RPBE gives a 2D sheet of WTe₂ an IP of 4.59 eV.

DFT-HSE06 predicts that a sheet of Al2SeS has an IP of 6.55 eV.

PBE+D3(BJ)-ATM gives a 2D sheet of Cu₂SO₄ an IP of 5.42 eV.

DFT-PBE predicts that a sheet of BaSn3O4 (remark: doubtful) has an IP of 3.00 eV.

DFT (LDA) gives a 2D sheet of GeSb₂Se₄ (remark: doubtful) an IP of 5.01 eV.

HSE06@PBE predicts that a 2D sheet of NaNbCl₆ (biaxially strained in plane by +3%) has an IP of 8.69 eV.

DFT-r2SCAN predicts that a 2D sheet of BiSbCl₆ has an IP of 7.33 eV.

DFT-PBEsol gives a 2D sheet of ScInSb₂S₆ (remark: doubtful) an IP of 5.68 eV.

vdW-DF-cx predicts that a sheet of CsF (on the lattice of TlF) has an IP of 4.07 eV.

PBE0@PBE gives a 2D sheet of InGaS₂ (remark: doubtful) an IP of 7.14 eV.

PBE+D4 gives a sheet of Bi2InSbS6 (remark: doubtful) an IP of 6.10 eV.

DFT-HSE06 predicts that a 2D sheet of ZrHf₃S₈ has an IP of 7.01 eV.

DFT-HSE06 predicts that a 2D sheet of Pb₂SSe (biaxially strained in plane by +2%) (remark: doubtful) has an IP of 4.82 eV.

DFT-r2SCAN gives a 2D sheet of GeSSe an IP of 6.06 eV.

PBE0@PBE predicts that a sheet of AgBP2S6 (+1.5% biaxial strain in its plane) has an IP of 6.89 eV.

DFT-PBE predicts that a 2D sheet of SnGe₃Se₄ (biaxially strained in plane by +0.8%) (remark: doubtful) has an IP of 4.54 eV.